CaMnTiP<sub>3</sub>O<sub>12</sub> in Cc, monoclinic; r²SCAN+U; ρ 3.09 g cm⁻³
Sr8Co4Fe4O23 in Imm2; r²SCAN+U; ρ 5.58 g cm⁻³
MgHfCo4 in F-43m; r²SCAN; ρ 9.12 g cm⁻³
LaMgCu2 in P63/mmc; r²SCAN; ρ 5.78 g cm⁻³
strontium magnesium chromium nitride Sr<sub>2</sub>MgCrN<sub>4</sub> in Pmmn, orthorhombic; r²SCAN (remark: elastically unstable); ρ 4.25 g cm⁻³
ordered In<sub>0.5</sub>Ga<sub>1.5</sub>Sn in Cmmm, orthorhombic; r²SCAN; ρ 6.88 g cm⁻³
Al<sub>3</sub>CsP<sub>6</sub>O<sub>20</sub> in Aea2, orthorhombic; r²SCAN; ρ 2.92 g cm⁻³
tetragonal UTl2F8 in No. 139; r²SCAN; ρ 5.64 g cm⁻³